Relaxed structures from a DFT study of CH3OH adsorbed on Al/Cu-terminated η2-CuAl(001) (axes b < c < a)

They can include metastable forms and reference structures, such as a clean host or a free molecule. Learned potentials proposed many of the starting structures, and made any amorphous part.

A slab (Al60CCu55H4O), relaxed in rev-vdW-DF2 with the first 80 atoms held:
121
Lattice="11.861 0 0 -5.7262 10.3872 0 0 0 27.5" pbc="T T F"
Al 3.222 1.439 6
Cu 5.719 1.651 6.026
Al -0.295 3.516 6
Cu 2.202 3.728 6.026
Al 8.048 5.594 6
Cu -1.315 5.806 6.026
Al 4.531 7.671 6
Cu 7.028 7.883 6.026
Al 1.013 9.749 6
Cu 3.511 9.961 6.026
Al 8.217 1.863 6.053
Al 4.699 3.94 6.053
Al 1.182 6.018 6.053
Al -2.335 8.095 6.053
Al 6.008 10.173 6.053
Cu 1.074 1.818 7.314
Cu 9.417 3.895 7.314
Cu 5.9 5.973 7.314
Cu 2.382 8.05 7.314
Cu -1.135 10.128 7.314
Cu 10.333 1.429 7.399
Cu 6.815 3.507 7.399
Cu 3.298 5.584 7.399
Cu -0.219 7.662 7.399
Cu -3.737 9.739 7.399
Al 5.745 1.694 8.638
Al 2.228 3.772 8.638
Al -1.29 5.849 8.638
Al 7.054 7.926 8.638
Al 3.536 10.004 8.638
Al 2.954 0.985 8.86
Al -0.563 3.063 8.86
Al 7.78 5.14 8.86
Al 4.263 7.217 8.86
Al 0.745 9.295 8.86
Al 0.163 0.276 9.083
Al 8.507 2.353 9.083
Al 4.989 4.431 9.083
Al 1.472 6.508 9.083
Al -2.046 8.586 9.083
Cu 7.436 0.541 10.321
Cu 3.919 2.618 10.321
Cu 0.401 4.696 10.321
Cu -3.116 6.773 10.321
Cu 5.227 8.851 10.321
Cu 4.834 0.152 10.406
Cu 1.317 2.229 10.406
Cu -2.201 4.307 10.406
Cu 6.143 6.384 10.406
Cu 2.625 8.462 10.406
Al 9.552 0.107 11.668
Cu 0.189 0.319 11.694
Al 2.686 0.531 11.72
Al 6.035 2.185 11.668
Cu 8.532 2.397 11.694
Al -0.832 2.608 11.72
Al 2.517 4.262 11.668
Cu 5.015 4.474 11.694
Al 7.512 4.686 11.72
Al -1 6.34 11.668
Cu 1.497 6.551 11.694
Al 3.995 6.763 11.72
Al -4.518 8.417 11.668
Cu -2.02 8.629 11.694
Al 0.477 8.841 11.72
Cu 7.404 0.486 12.982
Cu 3.886 2.564 12.982
Cu 0.369 4.641 12.982
Cu -3.148 6.718 12.982
Cu 5.195 8.796 12.982
Cu 4.802 0.097 13.067
Cu 1.284 2.175 13.067
Cu -2.233 4.252 13.067
Cu 6.111 6.33 13.067
Cu 2.593 8.407 13.067
Al 0.214 0.362 14.305
Al 8.557 2.44 14.305
Al 5.04 4.517 14.305
Al 1.523 6.595 14.305
Al -1.995 8.672 14.305
Al 5.786 1.76 14.539
Al 2.266 3.84 14.538
Al -1.252 5.915 14.534
Al 3.577 10.069 14.535
Al 7.084 7.978 14.556
Al 7.824 5.173 14.746
Al 4.271 7.27 14.744
Al 2.992 1.051 14.779
Al -0.529 3.114 14.755
Al 0.775 9.351 14.757
Cu 10.25 1.3 16.068
Cu 6.728 3.379 16.077
Cu 3.226 5.446 16.078
Cu -0.292 7.526 16.068
Cu -3.814 9.612 16.058
Cu 7.704 0.99 16.188
Cu 4.179 3.06 16.201
Cu 0.664 5.147 16.188
Cu -2.87 7.222 16.169
Cu 5.503 9.285 16.178
Al 0.593 1.031 17.085
Al 8.932 3.09 17.114
Al 1.909 7.239 17.114
Al -1.586 9.339 17.065
Al 5.428 5.176 17.15
Cu 4.365 7.382 17.245
Cu 3.043 1.139 17.316
Al 5.529 1.323 17.329
Cu -0.474 3.24 17.261
Al 2.003 3.4 17.325
Cu 7.871 5.314 17.252
Al -1.527 5.485 17.31
Cu 0.859 9.462 17.265
Al 3.334 9.625 17.317
Al 6.842 7.577 17.437
H -4.054 9.304 18.843
O -4.511 8.468 19.136
H -2.728 7.598 19.849
C -3.75 7.816 20.192
H 7.591 6.878 20.414
H -3.742 8.47 21.072

A slab (Al60CCu55H4O), relaxed in rev-vdW-DF2 with the first 80 atoms held:
121
Lattice="11.861 0 0 -5.7262 10.3872 0 0 0 27.5" pbc="T T F"
Al 3.222 1.439 6
Cu 5.719 1.651 6.026
Al -0.295 3.516 6
Cu 2.202 3.728 6.026
Al 8.048 5.594 6
Cu -1.315 5.806 6.026
Al 4.531 7.671 6
Cu 7.028 7.883 6.026
Al 1.013 9.749 6
Cu 3.511 9.961 6.026
Al 8.217 1.863 6.053
Al 4.699 3.94 6.053
Al 1.182 6.018 6.053
Al -2.335 8.095 6.053
Al 6.008 10.173 6.053
Cu 1.074 1.818 7.314
Cu 9.417 3.895 7.314
Cu 5.9 5.973 7.314
Cu 2.382 8.05 7.314
Cu -1.135 10.128 7.314
Cu 10.333 1.429 7.399
Cu 6.815 3.507 7.399
Cu 3.298 5.584 7.399
Cu -0.219 7.662 7.399
Cu -3.737 9.739 7.399
Al 5.745 1.694 8.638
Al 2.228 3.772 8.638
Al -1.29 5.849 8.638
Al 7.054 7.926 8.638
Al 3.536 10.004 8.638
Al 2.954 0.985 8.86
Al -0.563 3.063 8.86
Al 7.78 5.14 8.86
Al 4.263 7.217 8.86
Al 0.745 9.295 8.86
Al 0.163 0.276 9.083
Al 8.507 2.353 9.083
Al 4.989 4.431 9.083
Al 1.472 6.508 9.083
Al -2.046 8.586 9.083
Cu 7.436 0.541 10.321
Cu 3.919 2.618 10.321
Cu 0.401 4.696 10.321
Cu -3.116 6.773 10.321
Cu 5.227 8.851 10.321
Cu 4.834 0.152 10.406
Cu 1.317 2.229 10.406
Cu -2.201 4.307 10.406
Cu 6.143 6.384 10.406
Cu 2.625 8.462 10.406
Al 9.552 0.107 11.668
Cu 0.189 0.319 11.694
Al 2.686 0.531 11.72
Al 6.035 2.185 11.668
Cu 8.532 2.397 11.694
Al -0.832 2.608 11.72
Al 2.517 4.262 11.668
Cu 5.015 4.474 11.694
Al 7.512 4.686 11.72
Al -1 6.34 11.668
Cu 1.497 6.551 11.694
Al 3.995 6.763 11.72
Al -4.518 8.417 11.668
Cu -2.02 8.629 11.694
Al 0.477 8.841 11.72
Cu 7.404 0.486 12.982
Cu 3.886 2.564 12.982
Cu 0.369 4.641 12.982
Cu -3.148 6.718 12.982
Cu 5.195 8.796 12.982
Cu 4.802 0.097 13.067
Cu 1.284 2.175 13.067
Cu -2.233 4.252 13.067
Cu 6.111 6.33 13.067
Cu 2.593 8.407 13.067
Al 0.214 0.362 14.305
Al 8.557 2.44 14.305
Al 5.04 4.517 14.305
Al 1.523 6.595 14.305
Al -1.995 8.672 14.305
Al 5.782 1.76 14.528
Al 2.263 3.833 14.54
Al -1.249 5.912 14.53
Al 7.1 7.998 14.524
Al 3.575 10.078 14.527
Al 2.986 1.031 14.748
Al -0.539 3.111 14.748
Al 7.809 5.192 14.757
Al 4.296 7.275 14.779
Al 0.774 9.345 14.755
Cu 10.278 1.278 16.082
Cu 6.734 3.365 16.07
Cu 3.217 5.448 16.084
Cu -0.304 7.523 16.07
Cu 5.477 9.277 16.143
Cu -3.842 9.619 16.076
Cu 7.69 0.981 16.172
Cu 4.171 3.06 16.176
Cu 0.666 5.133 16.18
Cu -2.854 7.208 16.172
Al 8.937 3.056 17.118
Al 5.413 5.146 17.125
Al 1.893 7.229 17.124
Al -1.637 9.308 17.108
Cu 3.036 1.139 17.247
Cu -0.472 3.214 17.243
Al 5.507 1.31 17.302
Al 1.972 3.341 17.295
Cu 7.879 5.283 17.262
Al -1.515 5.456 17.302
Cu 4.36 7.386 17.31
Al 6.828 7.515 17.274
Cu 0.823 9.453 17.26
Al 3.287 9.615 17.286
Al 0.543 0.925 17.356
H 5.662 9.762 18.939
O 0.074 0.182 19.14
H -4.033 9.424 19.849
C -4.665 10.268 20.165
H 1.676 0.781 20.276
H -5.189 10.039 21.101

A slab (Al60CCu55H4O), relaxed in rev-vdW-DF2 with the first 80 atoms held:
121
Lattice="11.861 0 0 -5.7262 10.3872 0 0 0 27.5" pbc="T T F"
Al 3.222 1.439 6
Cu 5.719 1.651 6.026
Al -0.295 3.516 6
Cu 2.202 3.728 6.026
Al 8.048 5.594 6
Cu -1.315 5.806 6.026
Al 4.531 7.671 6
Cu 7.028 7.883 6.026
Al 1.013 9.749 6
Cu 3.511 9.961 6.026
Al 8.217 1.863 6.053
Al 4.699 3.94 6.053
Al 1.182 6.018 6.053
Al -2.335 8.095 6.053
Al 6.008 10.173 6.053
Cu 1.074 1.818 7.314
Cu 9.417 3.895 7.314
Cu 5.9 5.973 7.314
Cu 2.382 8.05 7.314
Cu -1.135 10.128 7.314
Cu 10.333 1.429 7.399
Cu 6.815 3.507 7.399
Cu 3.298 5.584 7.399
Cu -0.219 7.662 7.399
Cu -3.737 9.739 7.399
Al 5.745 1.694 8.638
Al 2.228 3.772 8.638
Al -1.29 5.849 8.638
Al 7.054 7.926 8.638
Al 3.536 10.004 8.638
Al 2.954 0.985 8.86
Al -0.563 3.063 8.86
Al 7.78 5.14 8.86
Al 4.263 7.217 8.86
Al 0.745 9.295 8.86
Al 0.163 0.276 9.083
Al 8.507 2.353 9.083
Al 4.989 4.431 9.083
Al 1.472 6.508 9.083
Al -2.046 8.586 9.083
Cu 7.436 0.541 10.321
Cu 3.919 2.618 10.321
Cu 0.401 4.696 10.321
Cu -3.116 6.773 10.321
Cu 5.227 8.851 10.321
Cu 4.834 0.152 10.406
Cu 1.317 2.229 10.406
Cu -2.201 4.307 10.406
Cu 6.143 6.384 10.406
Cu 2.625 8.462 10.406
Al 9.552 0.107 11.668
Cu 0.189 0.319 11.694
Al 2.686 0.531 11.72
Al 6.035 2.185 11.668
Cu 8.532 2.397 11.694
Al -0.832 2.608 11.72
Al 2.517 4.262 11.668
Cu 5.015 4.474 11.694
Al 7.512 4.686 11.72
Al -1 6.34 11.668
Cu 1.497 6.551 11.694
Al 3.995 6.763 11.72
Al -4.518 8.417 11.668
Cu -2.02 8.629 11.694
Al 0.477 8.841 11.72
Cu 7.404 0.486 12.982
Cu 3.886 2.564 12.982
Cu 0.369 4.641 12.982
Cu -3.148 6.718 12.982
Cu 5.195 8.796 12.982
Cu 4.802 0.097 13.067
Cu 1.284 2.175 13.067
Cu -2.233 4.252 13.067
Cu 6.111 6.33 13.067
Cu 2.593 8.407 13.067
Al 0.214 0.362 14.305
Al 8.557 2.44 14.305
Al 5.04 4.517 14.305
Al 1.523 6.595 14.305
Al -1.995 8.672 14.305
Al 5.786 1.759 14.535
Al 2.269 3.838 14.539
Al -1.252 5.918 14.538
Al 7.092 7.993 14.534
Al 3.566 10.055 14.556
Al 4.307 7.25 14.746
Al 0.754 9.348 14.744
Al 2.984 1.041 14.757
Al -0.526 3.129 14.779
Al 7.815 5.192 14.755
Cu 10.255 1.302 16.058
Cu 6.733 3.377 16.068
Cu 3.211 5.456 16.077
Cu -0.291 7.524 16.078
Cu -3.81 9.603 16.068
Cu 7.713 0.975 16.179
Cu 4.187 3.067 16.188
Cu 0.661 5.138 16.201
Cu -2.853 7.224 16.188
Cu 5.474 9.3 16.169
Al 0.623 1.029 17.064
Al 8.937 3.109 17.086
Al 5.415 5.168 17.114
Al 1.911 7.253 17.15
Al -1.608 9.317 17.114
Cu 0.848 9.46 17.245
Cu 3.068 1.152 17.265
Al 5.543 1.316 17.317
Cu -0.474 3.216 17.316
Al 2.012 3.401 17.329
Cu 7.87 5.317 17.262
Al -1.514 5.477 17.325
Cu 4.354 7.392 17.252
Al 6.817 7.562 17.309
Al 3.325 9.655 17.438
H 10.015 0.995 18.846
O 9.562 0.157 19.138
H 5.628 9.687 19.843
C 4.604 9.891 20.189
H 4.095 8.945 20.402
H 10.332 0.151 21.074

A slab (Al60CCu55H4O), relaxed in rev-vdW-DF2 with the first 80 atoms held:
121
Lattice="11.861 0 0 -5.7262 10.3872 0 0 0 27.5" pbc="T T F"
Al 3.222 1.439 6
Cu 5.719 1.651 6.026
Al -0.295 3.516 6
Cu 2.202 3.728 6.026
Al 8.048 5.594 6
Cu -1.315 5.806 6.026
Al 4.531 7.671 6
Cu 7.028 7.883 6.026
Al 1.013 9.749 6
Cu 3.511 9.961 6.026
Al 8.217 1.863 6.053
Al 4.699 3.94 6.053
Al 1.182 6.018 6.053
Al -2.335 8.095 6.053
Al 6.008 10.173 6.053
Cu 1.074 1.818 7.314
Cu 9.417 3.895 7.314
Cu 5.9 5.973 7.314
Cu 2.382 8.05 7.314
Cu -1.135 10.128 7.314
Cu 10.333 1.429 7.399
Cu 6.815 3.507 7.399
Cu 3.298 5.584 7.399
Cu -0.219 7.662 7.399
Cu -3.737 9.739 7.399
Al 5.745 1.694 8.638
Al 2.228 3.772 8.638
Al -1.29 5.849 8.638
Al 7.054 7.926 8.638
Al 3.536 10.004 8.638
Al 2.954 0.985 8.86
Al -0.563 3.063 8.86
Al 7.78 5.14 8.86
Al 4.263 7.217 8.86
Al 0.745 9.295 8.86
Al 0.163 0.276 9.083
Al 8.507 2.353 9.083
Al 4.989 4.431 9.083
Al 1.472 6.508 9.083
Al -2.046 8.586 9.083
Cu 7.436 0.541 10.321
Cu 3.919 2.618 10.321
Cu 0.401 4.696 10.321
Cu -3.116 6.773 10.321
Cu 5.227 8.851 10.321
Cu 4.834 0.152 10.406
Cu 1.317 2.229 10.406
Cu -2.201 4.307 10.406
Cu 6.143 6.384 10.406
Cu 2.625 8.462 10.406
Al 9.552 0.107 11.668
Cu 0.189 0.319 11.694
Al 2.686 0.531 11.72
Al 6.035 2.185 11.668
Cu 8.532 2.397 11.694
Al -0.832 2.608 11.72
Al 2.517 4.262 11.668
Cu 5.015 4.474 11.694
Al 7.512 4.686 11.72
Al -1 6.34 11.668
Cu 1.497 6.551 11.694
Al 3.995 6.763 11.72
Al -4.518 8.417 11.668
Cu -2.02 8.629 11.694
Al 0.477 8.841 11.72
Cu 7.404 0.486 12.982
Cu 3.886 2.564 12.982
Cu 0.369 4.641 12.982
Cu -3.148 6.718 12.982
Cu 5.195 8.796 12.982
Cu 4.802 0.097 13.067
Cu 1.284 2.175 13.067
Cu -2.233 4.252 13.067
Cu 6.111 6.33 13.067
Cu 2.593 8.407 13.067
Al 0.214 0.362 14.305
Al 8.557 2.44 14.305
Al 5.04 4.517 14.305
Al 1.523 6.595 14.305
Al -1.995 8.672 14.305
Al 5.787 1.759 14.54
Al 2.267 3.839 14.535
Al -1.257 5.918 14.538
Al 7.09 7.986 14.549
Al 3.58 10.064 14.542
Al 7.827 5.178 14.748
Al 4.272 7.271 14.74
Al 2.987 1.044 14.765
Al -0.528 3.117 14.757
Al 0.774 9.352 14.759
Cu 10.256 1.301 16.064
Cu 6.737 3.376 16.073
Cu 3.222 5.448 16.073
Cu -0.293 7.528 16.068
Cu -3.813 9.607 16.066
Cu 7.709 0.985 16.188
Cu 4.189 3.071 16.192
Cu 0.661 5.145 16.181
Cu -2.862 7.233 16.207
Cu 5.509 9.29 16.198
Al 0.604 1.029 17.085
Al 8.939 3.084 17.116
Al 5.433 5.178 17.134
Al 1.906 7.24 17.114
Al -1.592 9.342 17.069
Cu 4.359 7.383 17.234
Cu 3.057 1.158 17.278
Al 5.535 1.327 17.325
Cu -0.467 3.236 17.267
Al 2.008 3.406 17.318
Cu 7.882 5.305 17.252
Al -1.519 5.48 17.319
Cu 0.856 9.463 17.269
Al 3.333 9.625 17.331
Al 6.85 7.556 17.419
O 6.907 8.208 19.286
H 6.204 8.887 19.382
H -3.352 9.485 19.775
H -3.067 7.71 19.907
C -3.78 8.522 20.092
H -4.072 8.542 21.148
